DFT results

| Crystal | Space group | System | Method | E_ads of CO (RPBE) [eV] |
|---|---|---|---|---|
| Ta2AlB2 | Pmmn | (001) surface, slab: large | RPBE | -0.80 |
| HfMoGa6 | No. 65 | (110) surface plane | RPBE | -1.77 |